r²SCAN+rVV10 run on P-6m2 WC(11-20) on P63/mmc Co(0001) finished: W_sep = 4.51 J/m^2, shortest nearest-neighbor distance across the interface = 1.92 Å, work function of WC minus that of Co = -0.351 eV
r²SCAN+rVV10 run on BeSe(110) on tetragonal ZrO2(100) finished: W_sep = 1.63 J/m^2, shortest nearest-neighbor distance across the interface = 1.60 Å, interfacial dipole = 2.40 eV
r²SCAN+rVV10 run on NiTe2(0001) on cubic ZnS(110), lattice match 3 (remark: this method failed a lab check: work of separation) finished: W_sep = 0.259 J/m^2
r²SCAN+rVV10 run on Na2O(110) on RbH(100) finished: W_sep = 0.337 J/m^2, shortest nearest-neighbor distance across the interface = 2.36 Å, interfacial dipole = 0.987 eV
r²SCAN+rVV10 run on LiF(100) on SrF2(110) finished: W_sep = 0.565 J/m^2, shortest nearest-neighbor distance across the interface = 2.09 Å, interfacial dipole = 1.04 eV
r²SCAN+rVV10 run on P63/mmc InGaO3(11-20) on Fm-3m GeTe(100) finished: W_sep = 1.01 J/m^2, shortest nearest-neighbor distance across the interface = 2.04 Å, interfacial dipole = -0.633 eV
r²SCAN+rVV10 run on P63/mmc Zr(10-11) on P63/mmc Hf2S(10-10) finished: W_sep = 3.06 J/m^2, shortest nearest-neighbor distance across the interface = 2.61 Å, work function of Zr minus that of Hf2S = -0.543 eV
r²SCAN+rVV10 run on Im-3m K(111) on Fm-3m Au(111) finished: W_sep = 1.31 J/m^2, shortest nearest-neighbor distance across the interface = 3.06 Å, work function of K minus that of Au = -2.96 eV
r²SCAN+rVV10 run on P42/mnm GeO2(100) on F-43m AlAs(100), fit 2 finished: W_sep = 1.30 J/m^2, shortest nearest-neighbor distance across the interface = 1.69 Å, interfacial dipole = -0.168 eV
r²SCAN+rVV10 run on Ta2C(0001) on Nb2AlC(0001) finished: W_sep = 6.50 J/m^2, shortest nearest-neighbor distance across the interface = 3.04 Å, work function of Ta2C minus that of Nb2AlC = 0.216 eV
r²SCAN+rVV10 run on Fm-3m Cu(111) on Im-3m W(110), fit 3 finished: W_sep = 4.16 J/m^2, shortest nearest-neighbor distance across the interface = 2.48 Å, work function of Cu minus that of W = -0.262 eV
r²SCAN+rVV10 run on Fe(110) on Fe3Al2Si3(001) (remark: this method failed a lab check: work of separation) finished: W_sep = 4.84 J/m^2
r²SCAN+rVV10 run on BaCl2(001) on FeSi2(010) finished: W_sep = 0.582 J/m^2, shortest nearest-neighbor distance across the interface = 2.30 Å, interfacial dipole = -1.39 eV
r²SCAN+rVV10 run on Pca21 ZrO2(100) on R-3c Ga2O3(01-12) finished: W_sep = 2.44 J/m^2, shortest nearest-neighbor distance across the interface = 1.92 Å, interfacial dipole = -0.0298 eV
r²SCAN+rVV10 run on InN(10-10) on InF3(01-12) finished: W_sep = 1.37 J/m^2, shortest nearest-neighbor distance across the interface = 2.07 Å, interfacial dipole = -0.399 eV
r²SCAN+rVV10 run on Rh(111)/ZrN(001) (rock salt structure) finished: W_sep = 3.78 J/m^2, adhesion work (no more than twice the surface energy of the metal) = 3.78 J/m^2, angle of contact = 65.4 degrees, film–substrate separation = 2.37 Å
r²SCAN+rVV10 run on P42/mnm SnO2(100) on P-421m BaS3(001) finished: W_sep = 1.01 J/m^2, shortest nearest-neighbor distance across the interface = 2.59 Å, interfacial dipole = 0.947 eV
r²SCAN+rVV10 run on SrTiO3(110) on Ga2AsP(100) [zincblende (110)] finished: W_sep = 1.27 J/m^2, shortest nearest-neighbor distance across the interface = 1.97 Å, interfacial dipole = -1.48 eV
r²SCAN+rVV10 run on LaOBr(001) on BaZrO3(100) finished: W_sep = 0.488 J/m^2, shortest nearest-neighbor distance across the interface = 2.98 Å, interfacial dipole = -0.628 eV
r²SCAN+rVV10 run on YF3(010) on BaF2(110) finished: W_sep = 0.510 J/m^2, shortest nearest-neighbor distance across the interface = 2.25 Å, interfacial dipole = 2.73 eV
r²SCAN+rVV10 run on Ag(111) on Pd4S(100) finished: W_sep = 2.90 J/m^2, shortest nearest-neighbor distance across the interface = 2.72 Å, work function of Ag minus that of Pd4S = -0.300 eV
r²SCAN+rVV10 run on F-43m CdTe(110) on P-4m2 CdZnTe2(100) [zincblende (110)] finished: W_sep = 0.789 J/m^2, shortest nearest-neighbor distance across the interface = 2.64 Å, interfacial dipole = -0.110 eV
r²SCAN+rVV10 run on BaMg2As2(0001) on Bi2O2Se(101) finished: W_sep = 0.935 J/m^2, shortest nearest-neighbor distance across the interface = 2.00 Å, interfacial dipole = 0.289 eV
r²SCAN+rVV10 run on BaSnO3(100) on LaP(100) finished: W_sep = 2.92 J/m^2, shortest nearest-neighbor distance across the interface = 2.48 Å, interfacial dipole = 0.139 eV